Q: What does r²SCAN+rVV10 give for fluorinated TiO₂(anatase)(001), 4.7 nm⁻² terminal F, loaded with 1.6 nm⁻² HF (A = 1.28 nm² per surface cell) (remark: a rebuilt layer, which a real surface needn't reach; from a provisional projection)?
A: The average O-Ti back-bond ICOHP before surface modification (bonds that stay intact, surface O that receives 2 added H) is -6.51 eV and the post-modification mean ICOHP of surviving back bonds to Ti at surface O bonded to 2 added H is -2.83 eV.